Computed values

Compound & System & Method & Remark & Result \\
\hline
amorphous HfO2 with 6.7 OH per nm² & HfCl4 adsorbed on a full inhibitor layer of 1-hexyne (bound by BuCCH + OH* → C6H9* + H2O; 5.0 per nm²), less one molecule per cell,, 1.19 nm² cell, gas at 10 Pa & transition-state theory on HSE06-D3(BJ)//r2SCAN+rVV10 & not checked against measurements; it binds more strongly between the inhibitors; one patch of a glass that a learned potential made; rates may be too high at low temperature; with estimated vibrations & log10 of the equilibrium fractional coverage of the molecular (non-dissociated) precursor state at 250 °C, ignoring its reactions -6.8 \\
clean (100) surface of TiN & reaction C4H10O3P* + H2O → BuPO3H2 + OH* at a full inhibitor layer of butylphosphonic acid (bound by BuPO3H2 → PC4H10O3* + ½ H2; 5.6 per nm²), cell footprint 1.78 nm², gas pressure set to 10 Pa & transition-state theory on optB88-vdW//r2SCAN+rVV10 & r2SCAN+rVV10 missed its lab check on layers' densities and losses; a higher saddle may lie on the way & lg(k_rev/s⁻¹), T = 250 °C 9.2; log10 of the reaction probability per surface collision at 250 °C -19.4 \\